orthorhombic Fe3Ga (No. 71) by DFT (r2SCAN) => elastic constant C11 185 GPa, elastic constant C12 139 GPa, elastic constant C13 146 GPa, elastic constant C22 293 GPa, elastic constant C23 49.3 GPa, elastic constant C33 273 GPa
C10H10Br2O2 (Cc) by r²SCAN+rVV10 => energy separation ΔE to the next valence band 0.01 eV
tetragonal MnRhPdSn (No. 119) by DFT (r2SCAN) => ΔHf -0.52 eV/atom
monoclinic Sb2P4O13 (No. 15) by r²SCAN+rVV10 => average Sb Bader charge 2.22 e, average P Bader charge 3.88 e, average O Bader charge -1.54 e
tetragonal NiPdZn2 (No. 123) by DFT (r2SCAN) => CIELAB lightness L* 80, a* (CIELAB colour) 1, colour coordinate b* 10, C* (CIELAB color) 10
CdZnS2 (I-42d) by DFT (r2SCAN) => energy separation ΔE to the next valence band 0.00 eV
Zr3TiAl8 (R3m) by DFT (r2SCAN) => unscreened plasma energy of the conduction electrons 1.85 eV, lowest plasmon frequency 16.48 eV, opaque-surface solar absorptance α_sol 42 %, luminous transmittance T_lum for a 10 nm thin film 17 %, spectral extent of optical hyperbolicity 0.00 eV, interband ε2 averaged over 800–2500 nm 39
cubic CoCu7 (No. 225) by DFT (r2SCAN) => ⟨V_Bader⟩(Co) 11.5 Å³, ⟨V_Bader⟩(Cu) 11.5 Å³